DFT results

Compound, Symmetry, System, Theory, Remark, Result
orthorhombic VMo₃, Immm, "(0 1 0)-oriented surface, 8.7 Å slab", HSE06, -, work function φ 4.64 eV
monoclinic ScO₂, C2/m, "As_O center (next to 4 Sc), substitution level 1/16", TASK, -, computed HOMO-LUMO gap 1.253 eV
HfZr3S6Se2, P1, "neutral Li interstitial, 24-atom cell", HSE06+D3(BJ), -, computed maximum gap around the Fermi energy 1.001 eV; computed HOMO-LUMO gap 0.000 eV
Hf3GaC, Cmcm, "neutral Hf interstitial, 30-atom cell", LDA, -, "near-Fermi-level density of states (DOS, window half-width ≈ 0.4 eV) 0.538 states/eV per atom"
pyrite-type PdN₂, -, "Rh_Pd center, substitution level 1/8", r2SCAN, -, lattice parameter a 4.906 Å; average of the 6 shortest interatomic distances from the doping site 2.105 Å; change in average atomic volume -7.095 %
orthorhombic CsK₂I₂Br, Cmmm, -, MS-PBEl, doubtful: it includes the strain energy of another functional's geometry, ΔE_mix vs. I4/mmm CsK₂Br₃ and I4/mmm CsK₂I₃ 15.42 meV/atom
orthorhombic Sc₄Sb₃S, Cmmm, -, r2SCAN, -, Debye temperature from elastic constants 349.7 K
tetragonal TiTa₃Mo₄, P4/mmm, "neutral V_Ta center (site 2 of 3), relative to the pure elements, supercell of 32 atoms", MACE-MPA-0 (machine-learned potential), -, energy of formation 4.40 eV